Simulation summary

Formula	Space group	Case	Method	Result
ordered SnS₁.₂₅Te₀.₇₅	P3m1, trigonal	+2% uniaxial strain along [1-100]	MGGAC	density of states within about 0.4 eV of the Fermi energy 0.159 states/eV per atom
PbHfN₂	P4/nmm, tetragonal	on the lattice of BaHfN2	DFT-LDA	average electron effective mass 0.25 m_0
TlGaSeTe	P-6m2	-3% biaxial strain in the (0001) plane	r2SCAN+D3(BJ)	(0001) out-of-plane strain 2.750 %
PtTi₄Al₅	P4/m, tetragonal	-	HSE	calculated bandgap energy 0.00 eV